First-principles data

Within HISS, interstitial H near the interfaces of the Hf0.5Zr0.5O2/SiO2 stack on Si(001) (6.5 Å into Si, measured from interface 1, the upper (001) Si face in contact with SiO2, 2 Si bonds (q = +1), 1 Si bonds (q = -1)) (remark: one site in one model; its depth differs with its charge; the same calculation in HSE06 missed its lab check) is found to have a transition level above valence band of Si (+1/-1) of 1.07 eV.